Calculated properties

According to r2SCAN+rVV10, monoclinic PtSnF6 (space group C2/m, #12) (for T = 300 K) has a cubic forces at classical thermal displacements percent of harmonic of 19, a four phonon percent of heat carrying phonons scattering of 23 and a tunnelling percent of conductivity of 10.
At the HSE06 + spin-orbit coupling level, electrons in SrCuScSe3 (space group P21/m) shows a Seebeck coefficient at 600 K (doping 1e+18 per cm³) of -558 μV/K, a Seebeck coefficient at 600 K (doping 1e+19 per cm³) of -360 μV/K, a Seebeck coefficient at 600 K (doping 1e+20 per cm³) of -164 μV/K and a Seebeck coefficient at 600 K (doping 1e+21 per cm³) of -31 μV/K.
According to r2SCAN, monoclinic YAg(SO4)2 (space group P2_1/m, #11) (remark: without LO-TO splitting) has a highest zone-center phonon frequency of 1262 cm⁻¹.
According to HSE06, CaTiVO5 (space group C2/c) has an electronic permittivity of 4.68, a refractive index of 2.16, a birefringence of 0.106, a reflectance below the gap of 0.135 and an electronic polarisability of 12.9 Å³ per formula unit.
At the r2SCAN+U level, SnV3O8 (space group Cm) shows a nearest neighbours (V–O) of 1.64 Å and a nearest neighbours (Sn–O) of 1.97 Å.
At the r2SCAN level, monoclinic Ba2SnOF6 (space group Cc, #9) shows a rms displacement at 298 K (Ba, a) of 0.097 Å, a rms displacement at 298 K (Ba, b) of 0.095 Å, a rms displacement at 298 K (Ba, c) of 0.091 Å, a rms displacement at 298 K (Sn, a) of 0.080 Å, a rms displacement at 298 K (Sn, b) of 0.082 Å and a rms displacement at 298 K (Sn, c) of 0.068 Å.
At the r2SCAN+rVV10 level, monoclinic Ba2CaGa2P4 (space group C2/m, #12) (for T = 300 K) shows a median speed (heat carriers along the best direction) of 1.6 km/s and a median lifetime (heat carriers along the best direction) of 9.0 ps.
According to r2SCAN, Ba2ScRuO6 (space group Fm-3m) (at 300 K) has a frequency below which heat is carried in 100 nm grains (50%) of 101 cm-1 and a frequency below which heat is carried in 100 nm grains (90%) of 302 cm-1.